Simulation summary

Calculations on an O atom (neighbours Ga at 1.85 Å (which has 5 O), Ga at 1.88 Å (5 O), Ga at 1.94 Å (4 O); 2.62 Å from the defect) at an O vacancy (charge 0; the missing O was bonded to 3 Ga; nearest metals Ga at 1.5 Å, Ga at 1.6 Å, Ga at 2.1 Å, Ga at 3.3 Å and Ga at 3.4 Å) in a-InGaO (In:Ga = 1:5) with r2SCAN ΔSCF (remark: not checked against measurements; a learned potential made the glass) yield a ΔE_B(O 1s) with respect to the pristine-film O average of 0.34 eV. With r2SCAN meta-GGA, we obtain for a Zn atom (bonded to 4 O; 3.15 Å from the defect) at an O vacancy (charge +2; the missing O was bonded to 2 Ga and 1 Zn; nearest metals Zn at 1.7 Å, Ga at 2.2 Å, Ga at 2.6 Å, Ga at 3.1 Å and Zn at 3.1 Å) in amorphous Ga-Zn oxide (Ga:Zn = 2:1) (remark: such values missed their lab check; a learned potential made the glass; includes a lasting rearrangement of the glass) a C_Q (e²qQ/h) of ⁶⁷Zn of -22.8 MHz and a quadrupolar asymmetry parameter η_Q of 0.85. With HSE06 on r2SCAN geometries, we obtain for bulk BAs (F-43m) in which Cd substitutes for 3.12% of the B (N_Cd = 1.1×10²¹ cm⁻³) (periodic neutral impurities, r2SCAN lattice of the undoped host, spin-orbit coupling neglected) (remark: not checked against measurements) a computed forbidden energy gap of the dopant-free host of 1.820 eV. With r2SCAN+rVV10, we obtain for a surface O atom (bonded to H and 3 Hf; 3.3 Å below the adsorbate-free surface's top heavy atom) beside reacted HCl (split into Cl (on Hf) and H (on O)) on amorphous HfO2 surface at a coverage of 6.7 F atoms per nm² (coverage 0.84 × 10¹⁴ cm⁻²) (remark: one small patch, and a learned potential made the glass; the surface is metastable, as it has a lower form; other products may be lower) an O–H bond length of 0.97 Å, a smallest bond length d(O–Hf) of 2.21 Å and a d_max(O–Hf) of 2.42 Å.